Computed values

When PrSi2 (I41/amd) is calculated with r2SCAN, the color coordinate L* is 81, the a* coordinate in CIELAB color space is 1, the color parameter b* is 3 and the CIE 1976 a,b chroma is 4. We ran r2SCAN on Y4NiPt3 (#6) and found that its color coordinate L* is 76, its a* coordinate in CIELAB color space is 1, its color parameter b* is 2 and its CIE 1976 a,b chroma is 2.